Calculated properties

When the (110) surface of MgAl2GeO6 in C2/c (12.5 Å film) is calculated with PBEsol, the surface formation energy is 1.0 J/m². When the (110) face of V-W compound VW3 in #225 (d_slab = 6.6 Å) is calculated with PBEsol, the surface formation energy is 3.6 J/m². We ran optB86b-vdW on the (100) face of barium palladium antimonide BaPd2Sb2 in #129 (d_slab = 9.4 Å) (remark: doubtful: it includes the strain energy of another functional's geometry) and found that its surface formation energy is 0.8 J/m². When the (100) face of zirconium molybdenum germanide Zr2Mo3Ge4 in #14 (d_slab = 12.8 Å) is calculated with PBEsol, the surface formation energy is 1.8 J/m². We ran PET-MAD-S 1.6 (machine-learned potential) on the (010) face of Pt-Au-Ag compound PtAuAg2 in #12 (d_slab = 5.6 Å) and found that its surface formation energy is 1.3 J/m². When the (10-11) face of Co-Cu compound Co4Cu in #166 (d_slab = 6.4 Å) is calculated with MEAM (force field), the surface formation energy is 2.0 J/m². When the (110) face of PtPS in #198 (d_slab = 8.2 Å) is calculated with PET-MAD-S 1.6 (machine-learned potential), the surface formation energy is 0.8 J/m². When the (010) surface of ScInAl2N4 in C2/m (4.6 Å film) is calculated with TM (remark: doubtful: it includes the strain energy of another functional's geometry), the surface formation energy is 2.8 J/m². When the (0001) face of Ta-W-Mo compound Ta3W4Mo2 in #164 (d_slab = 16.5 Å) is calculated with WC (remark: doubtful: it includes the strain energy of another functional's geometry), the surface formation energy is 3.5 J/m². When the (100) face of Ru-In compound RuIn3 in #136 (d_slab = 17.5 Å) is calculated with PET-OMat-S (machine-learned potential), the surface formation energy is 1.3 J/m². When the (110) face of Sc2SbTe in #123 (d_slab = 5.8 Å) is calculated with r2SCAN+SOC (remark: doubtful: it includes the strain energy of another functional's geometry), the surface formation energy is 0.4 J/m². We ran PBEsol on the (100) face of cesium vanadium selenide CsVSe2 in #15 (d_slab = 10.5 Å) and found that its surface formation energy is 0.2 J/m². When the (10-10) surface of MnNiSe2 in P-3m1 (9.4 Å film) is calculated with PBEsol, the surface formation energy is 0.6 J/m². When the (110) face of tungsten dioxide in #225 (d_slab = 5.2 Å) is calculated with PBEsol, the surface formation energy is 1.6 J/m². We ran HSE06 on the (100) face of stannite-type CuZn2InS4 (d_slab = 5.4 Å) (remark: doubtful: it includes the strain energy of another functional's geometry) and found that its surface formation energy is 1.5 J/m². When the (110) surface of ScAuZnIn in F-43m (7.0 Å film) is calculated with r2SCAN+SOC (remark: doubtful: it includes the strain energy of another functional's geometry), the surface formation energy is 1.0 J/m².